Computed values

r2SCAN predicts that three-coordinated Si bonded to one Ge, one O and one Si near the interface of HfO2/SiO2 on Si0.75Ge0.25(001) biaxially strained to Si (0.6 Å into the Si0.75Ge0.25 from interface 1, the upper (001) face of Si0.75Ge0.25 against SiO2, total charge 0, reaction: among the atoms of Si-Cl + H2O, a step that breaks Si-Cl and O-H and forms Si-O, Hf-Cl and O-H) (remark: one path at one site in one model; a more direct path may be much lower; not checked against measurements) has an ETS − [E(neutral passivated site) + E(H2O, gas)] of 2.07 eV.